formula; method; remark; thermochemical threshold energy at 0 K [eV]
gas-phase ion-pair formation e⁻ + As(iPr)3 → As(iPr)2⁻ + iPr⁺ + e⁻; PBE0-D3(BJ)//ωB97X-D3(BJ); not checked against measurements; 8.84
gas-phase ion-pair formation e⁻ + Zr(NMe2)(OH) → Zr(OH)⁻ + NMe2⁺ (rearranged) + e⁻; r²SCAN-D4//ωB97X-D3(BJ); "not checked against measurements; a ground state's spin is unsure"; 9.12